Si₃I₆Cl₂ [C2]; rev-vdW-DF2; theoretical density 3.66 g/cm^3; ΔE vs. competing phases 179 meV atom⁻¹
CrO(OH) [R3m]; r²SCAN; formation energy from the elements -1.93 eV/atom; vs observed: Cr2O3(H2O) (phase not stated): formation enthalpy = -358 kcal/mol (298 K)
copper oxide (Cu₃O₄) [Fd3̄m]; PBE; magnetic moment per atom 0.00 μB/atom
strontium scandium osmium oxide (Sr₂ScOsO₆) [I4/m]; r²SCAN; theoretical density 6.58 g/cm^3; ΔE vs. competing phases 14 meV atom⁻¹; cohesive energy per atom 6.06 eV/atom
iron molybdenum chloride (Fe₃Mo₂Cl₁₂) [P1]; r2SCAN+U+rVV10; maximum on-site magnetic moment 3.58 μ_B; magnetisation μ0M 0.12 T; E(lowest non-FM order) − E(FM) -48 meV per magnetic atom
Dy₂O₂Te [I4/mmm]; r2SCAN+rVV10; shear modulus of elasticity 48 GPa; Young's modulus of elasticity 122 GPa
lutetium silver zinc telluride (LuAgZnTe₃) [R3m]; HSE06; theoretical bandgap energy 1.67 eV
lithium osmium tungsten oxide (LiOsWO₆) [Pbcn]; r²SCAN; theoretical minimum direct band gap 0.75 eV
LiMn₆Ga₂Sn₄ intermetallic [P6/mmm]; r²SCAN; maximum on-site magnetic moment 3.57 μ_B; magnetisation μ0M 0.00 T; unsigned degree of spin polarisation at EF 0.0 %; E(lowest non-FM order) − E(FM) -43 meV per magnetic atom
lithium osmium oxide (Li₅OsO₆) [C2/m]; r²SCAN; formation energy from the elements -1.85 eV/atom
CoB [P213]; r²SCAN (remark: the magnetic order is undecided); maximum on-site magnetic moment 0.31 μ_B; magnetisation μ0M 0.19 T; unsigned degree of spin polarisation at EF 30 %; E(lowest non-FM order) − E(FM) 3 meV per magnetic atom
Cs2NaLuCl6 [P-3m1]; HSE06; theoretical bandgap energy 6.73 eV
PrNiO₃ perovskite [Pnma]; PBE; formation energy from the elements -2.07 eV/atom
thallium tin bromide (Tl₂SnBr₆) [Fm3̄m]; HSE06; theoretical minimum direct band gap 2.06 eV
Fe2O3 [I-4m2]; PBE; magnetic moment per atom 0.00 μB/atom; vs observed: Fe2O3 (γ (maghemite), cubic): saturation moment per atom = 0.48 μB
ordered Cs₀.₅K₀.₅H [P3m1]; HSE06; theoretical bandgap energy 3.79 eV